Calculated properties

SiO2(101)-supported Mg_3 (α-cristobalite phase, 2.4 –OSiMe3 and 2.4 –OH per nm² of surface), most stable isomer lying flat on the surface by r2SCAN+rVV10 (remark: the flat form isn't level) → shortest Mg-Mg distance within the cluster 3.22 Å, shortest distance to a surface H atom 3.26 Å, net Bader charge on the cluster 0.13 e, net Hirshfeld spin moment on the cluster 0.0 μB, adhesion energy against the free cluster frozen in this shape (positive if bound) 0.30 eV